Relaxed structures from a DFT study of Si2H6 adsorbed on Ru/Si-terminated CsCl-type RuSi(110) precovered with 13.4 O per nm²

They can include metastable forms and reference structures, such as a clean host or a free molecule. Learned potentials proposed many of the starting structures, and made any amorphous part.

A slab (H6O13Ru32Si34), relaxed in rev-vdW-DF2 with the first 32 atoms held:
85
Lattice="10.1525 0 0 -3.3842 9.5719 0 0 0 25" pbc="T T F"
Ru 0.846 1.196 6
Si 3.384 1.196 6
Ru 5.922 1.196 6
Si 8.46 1.196 6
Si 0 3.59 6
Ru 2.538 3.59 6
Si 5.076 3.59 6
Ru 7.614 3.59 6
Ru -0.846 5.982 6
Si 1.692 5.982 6
Ru 4.23 5.982 6
Si 6.768 5.982 6
Si -1.692 8.375 6
Ru 0.846 8.375 6
Si 3.384 8.375 6
Ru 5.922 8.375 6
Si 0 0 8.072
Ru 2.538 0 8.072
Si 5.076 0 8.072
Ru 7.614 0 8.072
Ru -0.846 2.393 8.072
Si 1.692 2.393 8.072
Ru 4.23 2.393 8.072
Si 6.768 2.393 8.072
Si -1.692 4.786 8.072
Ru 0.846 4.786 8.072
Si 3.384 4.786 8.072
Ru 5.922 4.786 8.072
Ru -2.538 7.179 8.072
Si 0 7.179 8.072
Ru 2.538 7.179 8.072
Si 5.076 7.179 8.072
Ru 0.871 1.175 10.022
Ru 7.562 3.543 10.049
Ru 2.552 3.597 10.043
Ru -0.879 5.951 10.04
Ru 4.235 5.991 10.049
Ru 0.856 8.374 10.044
Ru 5.93 8.383 10.04
Ru 5.91 1.159 10.075
Si 0.059 3.576 10.142
Si 5.054 3.641 10.102
Si 6.746 5.994 10.092
Si -1.696 8.351 10.135
Si 3.321 1.242 10.203
Si 8.52 1.163 10.153
Si 1.71 5.992 10.164
Si 3.43 8.353 10.159
Si 4.723 0.161 12
Ru -0.829 2.455 12.032
Ru 7.517 0.13 12.146
Ru 0.785 4.843 12.133
Ru 5.961 4.848 12.094
Ru 7.547 7.139 12.119
Ru -0.952 9.397 12.136
Si 6.952 2.53 12.243
Ru 4.482 2.551 12.162
Ru 2.593 7.177 12.172
Si -1.565 4.894 12.834
O 2.637 1.816 12.979
O 5.924 6.584 13.148
O -2.737 8.923 13.074
O 2.391 9.096 13.12
O 4.377 4.286 13.226
Si 9.56 0.361 13.293
Si 1.386 2.817 13.269
O 0.903 6.575 13.25
O 7.658 3.621 13.519
Si -0.513 7.329 13.55
Si 4.522 7.372 13.632
Si 3.126 5.276 13.67
O 0.189 1.759 13.979
H 5.016 1.827 14.027
O -1.473 6.059 14.1
O 2.003 4.116 14.227
O -0.398 8.77 14.191
O 5.079 8.897 14.181
O 3.868 6.318 14.787
H 6.939 1.611 15.45
Si 5.454 1.77 15.506
H 5.123 3.124 16.044
H 1.491 8.268 16.191
Si 4.45 0.025 16.709
H 2.973 0.173 16.779
H 5.009 0.19 18.09

A slab (H6O13Ru32Si34), relaxed in rev-vdW-DF2 with the first 32 atoms held:
85
Lattice="10.1525 0 0 -3.3842 9.5719 0 0 0 25" pbc="T T F"
Ru 0.846 1.196 6
Si 3.384 1.196 6
Ru 5.922 1.196 6
Si 8.46 1.196 6
Si 0 3.59 6
Ru 2.538 3.59 6
Si 5.076 3.59 6
Ru 7.614 3.59 6
Ru -0.846 5.982 6
Si 1.692 5.982 6
Ru 4.23 5.982 6
Si 6.768 5.982 6
Si -1.692 8.375 6
Ru 0.846 8.375 6
Si 3.384 8.375 6
Ru 5.922 8.375 6
Si 0 0 8.072
Ru 2.538 0 8.072
Si 5.076 0 8.072
Ru 7.614 0 8.072
Ru -0.846 2.393 8.072
Si 1.692 2.393 8.072
Ru 4.23 2.393 8.072
Si 6.768 2.393 8.072
Si -1.692 4.786 8.072
Ru 0.846 4.786 8.072
Si 3.384 4.786 8.072
Ru 5.922 4.786 8.072
Ru -2.538 7.179 8.072
Si 0 7.179 8.072
Ru 2.538 7.179 8.072
Si 5.076 7.179 8.072
Ru 0.871 1.175 10.022
Ru 7.564 3.544 10.049
Ru 2.551 3.596 10.043
Ru -0.878 5.951 10.039
Ru 4.234 5.99 10.049
Ru 0.855 8.377 10.043
Ru 5.931 8.382 10.04
Ru 5.909 1.161 10.075
Si 0.057 3.576 10.14
Si 5.054 3.641 10.102
Si 6.747 5.993 10.093
Si -1.695 8.351 10.138
Si 3.319 1.24 10.206
Si 8.52 1.162 10.151
Si 1.707 5.991 10.162
Si 3.43 8.354 10.156
Si 4.721 0.163 12.004
Ru -0.829 2.451 12.03
Ru 7.518 0.126 12.141
Ru 0.782 4.836 12.132
Ru 5.961 4.845 12.098
Ru 7.547 7.135 12.119
Ru -0.95 9.393 12.141
Si 6.951 2.524 12.237
Ru 4.483 2.555 12.162
Ru 2.587 7.178 12.165
Si -1.573 4.88 12.836
O 2.65 1.813 12.992
O 5.922 6.582 13.15
O -2.735 8.919 13.071
O 2.391 9.098 13.12
O 4.375 4.29 13.237
O 0.896 6.571 13.241
Si 9.563 0.359 13.286
Si 1.391 2.811 13.265
O 7.653 3.602 13.528
Si -0.519 7.317 13.56
Si 4.52 7.377 13.622
Si 3.117 5.283 13.659
O 0.194 1.756 13.975
H 5.16 1.993 14.028
O -1.474 6.041 14.105
O 1.995 4.122 14.218
O -0.405 8.757 14.2
O 5.083 8.897 14.174
O 3.853 6.332 14.776
H 6.883 1.147 15.477
Si 5.497 1.7 15.51
H 4.525 0.669 15.966
H 6.235 4.76 16.034
Si 5.382 3.727 16.684
H 3.966 4.183 16.765
H 5.884 3.457 18.066

A slab (H6O13Ru32Si34), relaxed in rev-vdW-DF2 with the first 32 atoms held:
85
Lattice="10.1525 0 0 -3.3842 9.5719 0 0 0 25" pbc="T T F"
Ru 0.846 1.196 6
Si 3.384 1.196 6
Ru 5.922 1.196 6
Si 8.46 1.196 6
Si 0 3.59 6
Ru 2.538 3.59 6
Si 5.076 3.59 6
Ru 7.614 3.59 6
Ru -0.846 5.982 6
Si 1.692 5.982 6
Ru 4.23 5.982 6
Si 6.768 5.982 6
Si -1.692 8.375 6
Ru 0.846 8.375 6
Si 3.384 8.375 6
Ru 5.922 8.375 6
Si 0 0 8.072
Ru 2.538 0 8.072
Si 5.076 0 8.072
Ru 7.614 0 8.072
Ru -0.846 2.393 8.072
Si 1.692 2.393 8.072
Ru 4.23 2.393 8.072
Si 6.768 2.393 8.072
Si -1.692 4.786 8.072
Ru 0.846 4.786 8.072
Si 3.384 4.786 8.072
Ru 5.922 4.786 8.072
Ru -2.538 7.179 8.072
Si 0 7.179 8.072
Ru 2.538 7.179 8.072
Si 5.076 7.179 8.072
Ru 5.917 1.19 10.049
Ru 2.543 3.583 10.043
Ru 7.609 3.579 10.04
Ru -0.816 5.967 10.023
Ru 4.25 6.024 10.041
Ru 0.843 8.366 10.043
Ru 5.948 8.441 10.05
Ru 0.88 1.219 10.073
Si 8.402 1.199 10.101
Si 6.797 5.933 10.141
Si 1.713 5.994 10.14
Si 3.366 8.393 10.095
Si 3.418 1.158 10.155
Si -0.064 3.637 10.2
Si 5.071 3.572 10.162
Si -1.641 8.332 10.153
Si 1.414 2.67 11.993
Ru 7.561 7.142 12.029
Ru 9.233 2.103 12.149
Ru 5.846 4.82 12.132
Ru 0.978 4.94 12.146
Ru 2.555 7.253 12.12
Ru 4.187 9.515 12.101
Ru 2.376 0.045 12.152
Ru 4.253 2.336 12.165
Si 6.694 9.353 12.254
Si 5.012 7.012 12.83
O -0.836 4.08 12.973
O 2.381 1.892 13.098
O 0.833 6.781 13.082
O 7.584 1.621 13.246
O 2.537 8.969 13.153
O 4.254 4.125 13.255
Si 7.961 4.938 13.254
Si -0.533 7.617 13.29
O 5.915 8.303 13.519
Si 4.709 0.456 13.635
Si 3.065 5.198 13.567
Si 6.22 2.467 13.66
O -1.595 6.416 13.969
H -0.085 1.78 14.131
O 3.937 6.54 14.093
O 6.927 3.926 14.203
O 1.748 4.617 14.217
O 0.072 8.995 14.184
O 5.485 1.429 14.785
Si 0.238 1.708 15.632
H 1.711 1.854 15.783
H 9.975 0.331 16.038
H -0.87 4.675 16.099
Si -0.971 3.354 16.784
H 7.751 2.951 16.902
H -0.385 3.47 18.153

A slab (H6O13Ru32Si34), relaxed in rev-vdW-DF2 with the first 32 atoms held:
85
Lattice="10.1525 0 0 -3.3842 9.5719 0 0 0 25" pbc="T T F"
Ru 0.846 1.196 6
Si 3.384 1.196 6
Ru 5.922 1.196 6
Si 8.46 1.196 6
Si 0 3.59 6
Ru 2.538 3.59 6
Si 5.076 3.59 6
Ru 7.614 3.59 6
Ru -0.846 5.982 6
Si 1.692 5.982 6
Ru 4.23 5.982 6
Si 6.768 5.982 6
Si -1.692 8.375 6
Ru 0.846 8.375 6
Si 3.384 8.375 6
Ru 5.922 8.375 6
Si 0 0 8.072
Ru 2.538 0 8.072
Si 5.076 0 8.072
Ru 7.614 0 8.072
Ru -0.846 2.393 8.072
Si 1.692 2.393 8.072
Ru 4.23 2.393 8.072
Si 6.768 2.393 8.072
Si -1.692 4.786 8.072
Ru 0.846 4.786 8.072
Si 3.384 4.786 8.072
Ru 5.922 4.786 8.072
Ru -2.538 7.179 8.072
Si 0 7.179 8.072
Ru 2.538 7.179 8.072
Si 5.076 7.179 8.072
Ru 5.929 1.182 10.043
Ru 2.508 3.57 10.036
Ru 7.629 3.597 10.033
Ru -0.842 5.99 10.042
Ru 0.866 8.353 10.018
Ru 5.931 8.407 10.03
Ru 0.815 1.17 10.052
Si 3.388 1.152 10.124
Si 8.399 1.224 10.098
Si -0.016 3.58 10.076
Si 5.081 3.564 10.127
Si 1.694 5.969 10.118
Ru 4.241 6 10.056
Si 3.372 8.377 10.128
Si 6.782 5.946 10.223
Si -1.669 8.295 10.173
Ru -0.876 9.563 12.035
Ru 4.089 2.317 12.117
Ru -0.79 2.388 12.06
Ru 0.809 4.752 12.12
Ru 2.512 7.135 12.091
Ru 7.414 7.259 12.135
Ru 4.35 9.505 12.087
Si 0.134 0.057 12.236
Ru 5.896 4.674 12.16
Si 1.739 2.39 12.939
Si 4.79 6.658 12.914
O -0.871 4.18 13.031
O 0.772 6.574 13.049
O 7.785 1.696 13.117
O 2.638 8.932 13.066
O 4.223 3.997 13.206
Si 4.732 0.373 13.316
Si -0.598 7.476 13.255
Si 2.812 4.786 13.439
O 5.612 7.927 13.536
O 0.754 1.137 13.576
Si 6.565 2.743 13.602
Si 7.861 4.952 13.569
O 3.465 6.205 14.034
O 0.169 8.887 13.996
O 5.432 1.636 14.231
O 1.895 3.591 14.193
O -1.591 6.41 14.17
O 7.342 3.777 14.688
H 8.204 0.541 15.495
H 5.847 6.259 15.929
H 3.13 8.475 16.084
H -2.723 8.047 16.371
Si 4.423 9.095 16.51
Si 6.106 7.474 16.76
H 7.581 0.225 17.81
H 6.186 7.034 18.187
